First-principles data

* bare Si0.5Ge0.5(100), with buckled dimers (p(2×2)), etch step (*Ge)(*GeCl)(*Si)SiCl → (*Ge)(*Si)SiCl2 + *Ge (Cl moving from its neighbour; once the site has reacted with 1 Cl2), 1.22 nm² cell: r2SCAN+rVV10 (remark: one random arrangement of the alloy) Si–Cl distance of the newly created bond at the product geometry 2.14 Å
* Si(100)-(2×1), with one Cl on each dimer atom, etch step (*O)2(*SiCl)SiCl + Cl(g) → (*O)2SiCl2 + *SiCl• (Cl• breaking the Si-Si dimer bond; O inserted in two of its back bonds), 1.18 nm² cell: r2SCAN+rVV10 (remark: its electronic state is in doubt) equilibrium length of the newly formed Si-Cl bond in the optimized product structure 2.00 Å